Crystal & Space group & System & Functional & Result \\
\hline
Ti$_2$HfIr$_2$CoGa$_2$ & P$\bar{4}$m2, #115 & - & r²SCAN & unit cell dimension a 3.931 Å; cell length c 7.695 Å; volumetric mass density 11.97 g/cm³; mean nearest-neighbour distance 2.638 Å; average distance between Ga and its 13 nearest neighbours 2.812 Å \\
Cd2Zn4S5Se & Cm & - & HSE & unit cell dimension a 14.79 Å; length of lattice vector b 3.954 Å; cell length c 9.484 Å \\
Ti$_2$PdN & R$\bar{3}$m, #166 & - & r²SCAN & unit cell dimension a 2.957 Å; cell length c 20.11 Å; volumetric mass density 7.072 g/cm³; mean nearest-neighbour distance 2.245 Å; shortest interatomic distance d$_{min}$ 2.070 Å \\
monoclinic Ga2S3 & Cc & Na substituting for Ga (site 1 of 2), 6.25% Na & HSE & unit cell dimension a 11.60 Å; length of lattice vector b 6.431 Å; cell length c 7.047 Å; average nearest-neighbor distance at the 4-coordinate dopant site 2.670 Å; ΔV/V (per-atom volumes) 1.545 % \\
AgTeO$_3$ & P2$_1$/m, #11 & Cd substituting for Ag (CdAg) (6-fold site), site fraction 1/8 & r²SCAN & unit cell dimension a 5.457 Å; length of lattice vector b 7.481 Å; cell length c 6.928 Å; average nearest-neighbor distance at the 6-coordinate dopant site 2.407 Å; ΔV/V (per-atom volumes) -0.043 % \\